Formula, Space group, Case, expt., Method, Result
Al2 O5 Zn2, P63/mmc, -, -, SevenNet-l3i5 (machine-learned potential), lowest optical phonon frequency at Γ (imaginary shown as negative) 39.65 cm^-1
Al3 Ga2 P5, C2, -, -, GGA-PBEsol, lowest optical phonon frequency at Γ (imaginary shown as negative) 116.6 cm^-1; average high-frequency dielectric constant 9.175; zero-frequency electronic refractive index (directional average) 3.029
As2 Ga3 P1, I-4m2, -, -, CHGNet 0.3.0 (machine-learned potential), lowest optical phonon frequency at Γ (imaginary shown as negative) 29.04 cm^-1
tetragonal LiYO2, -, -, -, MACE-MPA-0+D3(BJ) (machine-learned potential), lowest optical phonon frequency at Γ (imaginary shown as negative) 52.15 cm^-1
Hg1 Se2 Zn1, R3m, under biaxial strain of -1% in the (0001) plane, -, Stillinger-Weber (force field), lowest optical phonon frequency at Γ (imaginary shown as negative) 57.30 cm^-1
Mo1 S2 Te2 W1, P-6m2, -, -, LDA, lowest optical phonon frequency at Γ (imaginary shown as negative) 34.22 cm^-1
CuPt-ordered GaAlAs2, R3m, -, -, GGA-PBEsol, lowest optical phonon frequency at Γ (imaginary shown as negative) 63.16 cm^-1
wurtzite InN, P63mc, +1.5% uniaxial strain along [1-100], -, r²SCAN, lowest optical phonon frequency at Γ (imaginary shown as negative) 86.78 cm^-1
O1 Zn1, F-43m, under biaxial strain of -1.5% in the (111) plane, -, LDA+U, lowest optical phonon frequency at Γ (imaginary shown as negative) 436.0 cm^-1
Ge1 O6 Si1 W1, P2, -, -, PET-OMat-S (machine-learned potential), lowest optical phonon frequency at Γ (imaginary shown as negative) 38.39 cm^-1
half-Heusler TiPtGe, F-43m, uniaxial strain ∥ [001]: +0.8%, -, GGA-PBE, lowest optical phonon frequency at Γ (imaginary shown as negative) 187.3 cm^-1; average high-frequency dielectric constant 19.89; zero-frequency electronic refractive index (directional average) 4.460
Mg1 O3 Zn2, P3m1, -, -, rigid-ion Morse (force field), lowest optical phonon frequency at Γ (imaginary shown as negative) 81.38 cm^-1
In1 Sn1 Te2, P4/mmm, -, -, LDA, lowest optical phonon frequency at Γ (imaginary shown as negative) 34.87 cm^-1
N8 Si1 Zr5, I-4, -, -, LDA, lowest optical phonon frequency at Γ (imaginary shown as negative) -71.93 cm^-1; average high-frequency dielectric constant 9.175; zero-frequency electronic refractive index (directional average) 3.029
Cd1 I2, -, nanosheet, -, CHGNet 0.3.0 (machine-learned potential), lowest optical phonon frequency at Γ (imaginary shown as negative) 38.41 cm^-1
K1 Li1 Te1, P4/nmm, under biaxial strain of -1% in the (001) plane, -, SevenNet-l3i5 (machine-learned potential), lowest optical phonon frequency at Γ (imaginary shown as negative) 59.21 cm^-1
baddeleyite-type TaNO, -, "uniaxial ε_[001] = -3.6%, ε⊥ = 0", -, GGA-PBE, lowest optical phonon frequency at Γ (imaginary shown as negative) 127.1 cm^-1
Hf1 O4 Ti1, I-4m2, under biaxial strain of -1% in the (001) plane, "Hf1 O4 Ti1 (orthorhombic, Pbcn): refractive index = 2.08 (film, at 550 nm, as deposited, XPS Hf:Ti 0.48:0.52)", GGA-PBEsol, lowest optical phonon frequency at Γ (imaginary shown as negative) -29.87 cm^-1; average high-frequency dielectric constant 5.382; zero-frequency electronic refractive index (directional average) 2.320; Δn (ne − no) -0.144
rhombohedral BaTiO3, -, -, "BaTiO3 (P4mm): electronic permittivity = 5.76 (square of refractive index), size of the birefringence = 0.064 (single crystal, at 600 nm); BaTiO3 (perovskite): refractive index = 2.4 (optical)", GGA-PBE, lowest optical phonon frequency at Γ (imaginary shown as negative) 157.3 cm^-1; average high-frequency dielectric constant 5.515; zero-frequency electronic refractive index (directional average) 2.349; Δn (ne − no) -0.146
Cu1 K1 N2 V1, P-4m2, -, -, SevenNet-0 (machine-learned potential), lowest optical phonon frequency at Γ (imaginary shown as negative) -166.9 cm^-1
YCoGe5, P4/mmm, -, -, PET-OMat-S (machine-learned potential), lowest optical phonon frequency at Γ (imaginary shown as negative) -61.49 cm^-1
Zn2STe, R3m, +1.5% uniaxial strain along [0001], -, GGA-PBE, lowest optical phonon frequency at Γ (imaginary shown as negative) 54.46 cm^-1
Mo1 S2, -, "nanosheet, +2% in-plane biaxial strain", -, GGA-PBE, lowest optical phonon frequency at Γ (imaginary shown as negative) 269.8 cm^-1
2H-TaS2, P63/mmc, at p = 6 GPa, -, PBE+D3(BJ), lowest optical phonon frequency at Γ (imaginary shown as negative) 25.82 cm^-1